## (-111)-oriented monoclinic HfO2 after surface hydroxylation (2.3 × 10¹⁴ terminal and 2.3 × 10¹⁴ bridging OH groups/cm²), intact adsorbed MeSH, adsorbate coverage of 0.76 per nm²
r²SCAN on r²SCAN+rVV10 geometries results
ΔE_vac relative to the adsorbate-free surface: -0.27 eV

## a-SiO2 functionalized with OH at 4.1 groups/nm², intact adsorbed hexafluorobutadiene, adsorbate coverage of 0.69 per nm²
r²SCAN on r²SCAN+rVV10 geometries results
remark: one small patch, and a learned potential made the glass; the surface is metastable, as it has a lower form
ΔE_vac relative to the adsorbate-free surface: 0.01 eV